Simulation summary

compound; case; functional; remark; quadrupole coupling C_Q of ¹⁷O [MHz]
amorphous InGaZnO4 of low density (5.24 g/cm³); "O atom (bonded to 1 Ga and 2 Zn; 2.99 Å from the defect) at an O vacancy holding one H (charge +1; as H on metal; the missing O was bonded to 1 In, 1 Ga and 1 Zn; nearest metals Ga at 1.5 Å, Zn at 2.4 Å, In at 3.3 Å, Zn at 3.4 Å and Zn at 3.4 Å)"; LAK on r²SCAN geometries; "such values missed their lab check; a learned potential made the glass"; 4.35